Calculated properties

## Co$_2$Ru, (100) slab, about 9 Å thick ({10-12} on the underlying hexagonal axes), with Ir for the outermost Co
PBEsol results
calculated bandgap: 0.00 eV

## L12 Pt$_3$Zn(111) in Pm$\bar{3}$m, no. 221, 8.9 Å film
PW91 results
work function: 5.24 eV